SbB2N3 in P-6m2 | LDA (remark: doubtful: it includes the strain energy of another functional's geometry) | energy of formation 1.19 eV/atom
Au3Ag3Bi2 in Pmm2 | GGA-PBE | density of states within about 0.2 eV of the Fermi level 0.348 states/eV per atom
NbSiC2 in P6_3mc | GGA-PBE | density of states within about 0.4 eV of the Fermi level 0.373 states/eV per atom
fluorite-type tin dioxide | GGA-PBE | calculated smallest direct gap 1.812 eV; vs measured: SnO2 (tetragonal, P42/mnm): band gap 3.6 eV
TaO2F (tantalum dioxyfluoride) in P4_2/mmc, external pressure of 6 GPa | GGA-PBE | volume 14.9 Å³/atom
La3ScO6 in Cm | LDA | mean electron mass 2.38 m_e
ordered AlP0.75As0.25 in Pm, +1.5% equibiaxial strain in (100), other strain components zero | GGA-PBEsol | mean distance to the nearest neighbour 2.399 Å | shortest distance from Al to its first shell of neighbours 2.380 Å | longest distance from Al to its first shell of neighbours 2.483 Å
HfNbCN in P3m1 | GGA-PBE | energy of formation -1.07 eV/atom
Y3Sc4N7 in R-3m, R-3m ordering, 43% unlike pairs | TPSS (remark: doubtful: it includes the strain energy of another functional's geometry) | energy of formation -1.89 eV/atom
Ni2PAsS2 in P2_1, -2% isotropic strain within the (001) plane | GGA-PBE | density of states within about 0.4 eV of the Fermi level 0.501 states/eV per atom | energy relative to the unstrained cell 9.284 meV/atom | mean in-plane stress, positive in tension -5.067 GPa
Ba2ZrMoO6 in Fm-3m | GGA-PBEsol | volume 13.8 Å³/atom
rock-salt magnesium oxide, +3% isotropic strain within the (001) plane | GGA-PBEsol | density 3.440 g/cm³ | mean distance to the nearest neighbour 2.069 Å | shortest distance from O to its first shell of neighbours 2.069 Å | longest distance from O to its first shell of neighbours 2.168 Å | strain normal to the (001) plane -1.686 %; vs measured: unstrained MgO (periclase, Fm-3m): density 3583 kg/m³, or 3.583 g/cm³